compound	case	theory	remark	result
amorphous Ga-Zn oxide (Ga:Zn = 1:2)	Zn atom (bonded to 4 O; 3.46 Å from the defect) at an O vacancy (charge +2; the missing O was bonded to 2 Ga and 2 Zn; nearest metals Zn at 2.1 Å, Ga at 2.5 Å, Ga at 2.6 Å, Ga at 2.6 Å and Zn at 2.7 Å)	HSE06 on r2SCAN geometries	such values missed their lab check; a learned potential made the glass	⁶⁷Zn quadrupolar coupling constant C_Q 33.6 MHz
amorphous In-Ga-Zn oxide (In:Ga:Zn = 4:1:1)	Zn atom (bonded to 4 O at 1.97 to 2.02 Å), defect-free, quenched sample 5	HSE06 on r2SCAN geometries	such values missed their lab check; a learned potential made the glass	⁶⁷Zn quadrupolar coupling constant C_Q 9.1 MHz
amorphous oxide of In and Zn in the atomic ratio 1:2	Zn atom (bonded to 4 O; 3.19 Å from the defect) at an O vacancy (charge +2; the missing O was bonded to 2 In and 1 Zn; nearest metals In at 2.1 Å, Zn at 2.2 Å, In at 2.3 Å, Zn at 2.6 Å and Zn at 3.2 Å)	r2SCAN	such values missed their lab check; a learned potential made the glass	⁶⁷Zn quadrupolar coupling constant C_Q -21.4 MHz; ηQ 0.34
amorphous oxide of In and Zn in the atomic ratio 1:5	Zn atom (neighbours O at 1.92, 1.95 and 2.00 Å; H at 1.63 Å; nearest metal Zn at 2.64 Å; 1.63 Å from the defect) at interstitial H (charge -1; as H on metal; nearest metals Zn at 1.6 Å, Zn at 1.7 Å, Zn at 2.9 Å, Zn at 3.2 Å and Zn at 3.2 Å)	r2SCAN	such values missed their lab check; a learned potential made the glass; usually not the lowest form at this charge; includes a lasting rearrangement of the glass	⁶⁷Zn quadrupolar coupling constant C_Q 12.9 MHz; ηQ 0.78